At the rev-vdW-DF2//r2SCAN+rVV10 level, an inhibitor layer of (dimethylamino)trimethylsilane (bound by SiMe3(NMe2) + H* → SiC3H9* + C2H7N) on hydroxylated monoclinic HfO2(-111), with 2.3 terminal OH and 2.3 bridging OH per nm² (1.31 nm² cell) (remark: r2SCAN+rVV10 missed its lab check on layers' densities and losses) shows a reaction energy per added molecule (from 0 to 0.8 per nm²) of -0.91 eV.